With r2SCAN+rVV10 with HSE06 band edges, we obtain for Bi vacancy in BaMgBiF (P4/nmm) a (2+/+) charge transition level above the VBM of 0.07 eV, a (2+/+) charge transition level below the CBM of 1.43 eV, a (+/0) charge transition level above the VBM of 1.14 eV and a (+/0) charge transition level below the CBM of 0.36 eV.
Calculations on N on O's site in InO (I4/mmm) with r2SCAN with HSE06 band edges (remark: further charges may be stable) yield a (0/−) charge transition level above the VBM of 0.47 eV and a (0/−) charge transition level below the CBM of 1.16 eV.
Calculations on a C-for-O substitution paired with a Hf-for-In substitution (CO–HfIn) in c-In₂O₃ with PBE0 (remark: the host may rearrange around C_O–Hf_In(+5); C_O–Hf_In(+5) may not be converged; C_O–Hf_In(+2) has rearranged away from the named sites) yield a (5+/2+) charge transition level above the VBM of 2.34 eV.
Calculations on Li on Sr's site in SrAu2O4 (I41/a) with HSE06 (remark: further charges may be stable) yield a (0/−) charge transition level above the VBM of 0.66 eV and a (0/−) charge transition level below the CBM of 2.60 eV.
With HSE06, we obtain for a Ge-for-As substitution (GeAs) in CsCdAsSe₃ (P2₁/c) a (+/0) charge transition level above the VBM of 0.98 eV, a (+/0) charge transition level below the CBM of 1.85 eV, a (0/−) charge transition level above the VBM of 1.21 eV and a (0/−) charge transition level below the CBM of 1.62 eV.
Calculations on interstitial S in YCuS2 (Pnma) with r2SCAN with HSE06 band edges (remark: further charges may be stable) yield a (0/2−) charge transition level above the VBM of 1.76 eV and a (0/2−) charge transition level below the CBM of 0.91 eV.
Calculations on a Ca vacancy defect (VCa) in ordered CaGe₀.₅Si₀.₅N₂ (I4̄) (Wyckoff 2c, x = 0, y = 0.5, z = 0.25) with r2SCAN with HSE06 band edges yield a (−/2−) charge transition level above the VBM of 1.05 eV and a (−/2−) charge transition level below the CBM of 3.96 eV.
Calculations on a C-for-Sb substitution (CSb) in Hf₂Pd₂AlSb (I4̄2d) with DD-RSH-CAM yield a (0/−) charge transition level above the VBM of 0.05 eV and a (0/−) charge transition level below the CBM of 0.46 eV.
With PBE0, we obtain for a Mg-for-Al substitution paired with an O vacancy defect (MgAl–VO) in sapphire (Al₂O₃) a (+/0) charge transition level above the VBM of 4.30 eV and a (0/−) charge transition level above the VBM of 5.03 eV.
Calculations on a C-for-As substitution (CAs) in Ba₂CaAl₂As₄ (C2/m) (crystallographic site 4i, (x, y, z) = (0.21, 0, 0.18)) with r2SCAN+rVV10 with HSE06 band edges yield a (0/−) charge transition level above the VBM of 0.04 eV and a (0/−) charge transition level below the CBM of 0.80 eV.
With r2SCAN with HSE06 band edges, we obtain for a Zr self-interstitial (Zrᵢ) in SrZr(PO₄)₂ (P1̄) a (4+/3+) charge transition level above the VBM of 3.08 eV, a (4+/3+) charge transition level below the CBM of 3.02 eV, a (3+/2+) charge transition level above the VBM of 3.79 eV, a (3+/2+) charge transition level below the CBM of 2.31 eV, a (2+/+) charge transition level above the VBM of 4.17 eV and a (2+/+) charge transition level below the CBM of 1.92 eV.
With HSE06, we obtain for Cl on O's site in Ca2MgO3 (P-3m1) (site 2d at 1/3 2/3 0.85) a (+/0) charge transition level above the VBM of 5.68 eV and a (+/0) charge transition level below the CBM of 0.05 eV.
With r2SCAN+rVV10 with HSE06 band edges, we obtain for a Ba-for-Rb substitution (BaRb) in Rb₂SrThS₄ (P2/m) (on the 1e position, fractional coordinates 0.5, 0.5, 0) (remark: further charges may be stable) a (+/0) charge transition level above the VBM of 2.91 eV and a (+/0) charge transition level below the CBM of 0.30 eV.
With HSE06, we obtain for a Zr-for-Y substitution (ZrY) in RbYS₂ (R3̄m) (remark: further charges may be stable) a (+/0) charge transition level above the VBM of 2.73 eV and a (+/0) charge transition level below the CBM of 0.53 eV.
With HSE06, we obtain for a N-for-O substitution (NO) in Sr₂YSbO₆ (P2₁/c) (on the 4e position, fractional coordinates 0.27, 0.7, 0.04) a (+/0) charge transition level above the VBM of 1.47 eV, a (+/0) charge transition level below the CBM of 4.30 eV, a (0/−) charge transition level above the VBM of 2.46 eV and a (0/−) charge transition level below the CBM of 3.31 eV.
With DD-RSH-CAM, we obtain for a S vacancy defect (VS) in Cu₂CdSiSeS₃ (Cm) (2a position with (x, y, z) = (0.89, 0, 0.74)) a (2+/0) charge transition level above the VBM of 0.60 eV, a (2+/0) charge transition level below the CBM of 2.06 eV, a (0/−) charge transition level above the VBM of 2.56 eV and a (0/−) charge transition level below the CBM of 0.11 eV.
With HSE06, we obtain for an Al-for-Si substitution (AlSi) in Ba₂SiSe₄ (P2₁/m) (remark: further charges may be stable) a (+/0) charge transition level above the VBM of 0.38 eV, a (+/0) charge transition level below the CBM of 2.87 eV, a (0/−) charge transition level above the VBM of 0.61 eV and a (0/−) charge transition level below the CBM of 2.64 eV.
With HSE06, we obtain for Sc on Si's site next to interstitial C in 4H-SiC (P63mc) a (+/0) charge transition level above the VBM of 1.58 eV, a (+/0) charge transition level below the CBM of 1.56 eV, a (0/−) charge transition level above the VBM of 2.04 eV, a (0/−) charge transition level below the CBM of 1.10 eV, a (−/2−) charge transition level above the VBM of 2.68 eV and a (−/2−) charge transition level below the CBM of 0.46 eV.
With r2SCAN with HSE06 band edges, we obtain for Zr on Y's site in SrY2S4 (Pnma) (site 4c at 0.08 0.25 0.9) (remark: further charges may be stable) a (+/0) charge transition level above the VBM of 2.26 eV and a (+/0) charge transition level below the CBM of 0.50 eV.
With PBE0, we obtain for an Ag-for-Zn substitution paired with a Na-for-Zn substitution (AgZn–NaZn) in ZnO a (0/−) charge transition level above the VBM of 1.01 eV and a (−/2−) charge transition level above the VBM of 2.20 eV.
With r2SCAN+rVV10 with HSE06 band edges, we obtain for a Ta-for-Mo substitution (TaMo) in MoO₃-II (remark: further charges may be stable) a (2+/0) charge transition level above the VBM of 1.26 eV, a (2+/0) charge transition level below the CBM of 2.03 eV, a (0/−) charge transition level above the VBM of 1.42 eV and a (0/−) charge transition level below the CBM of 1.87 eV.
Calculations on a Te-for-Sb substitution (TeSb) in SrMg₂Sb₂ (P3̄m1) with r2SCAN+rVV10 with HSE06 band edges yield a (+/0) charge transition level above the VBM of 1.48 eV and a (+/0) charge transition level below the CBM of 0.02 eV.
With r2SCAN+rVV10 with HSE06 band edges, we obtain for Hg vacancy in MgHgZn2Se4 (I-42m) (remark: further charges may be stable) a (−/2−) charge transition level above the VBM of 1.04 eV and a (−/2−) charge transition level below the CBM of 0.94 eV.
Calculations on a H interstitial defect (Hᵢ) in Ba₂P₂S₆ (P2₁/c) with HSE06 yield a (+/−) charge transition level above the VBM of 2.30 eV and a (+/−) charge transition level below the CBM of 1.99 eV.